Computed values

[r2SCAN] m-hafnium oxide, Cr-on-Hf substitution (Cr_{Hf}), lowest-energy configuration for each charge state (remark: not checked against measurements): double acceptor level (−/2−) above E_v = 4.09 eV, dε(-1/-2)/dP, referenced to the VBM = 37 meV/GPa, pressure coefficient of E_C − ε(-1/-2) = -31 meV/GPa
[DD-r2SCAN] β-silicon carbide, Cu-on-Si substitution (Cu_{Si}), lowest-energy configuration for each charge state (remark: the spin is unsure; not checked against measurements): donor level (+/0) above E_v = 0.29 eV, dε(+1/0)/dP, referenced to the VBM = 3 meV/GPa, pressure coefficient of E_C − ε(+1/0) = -5 meV/GPa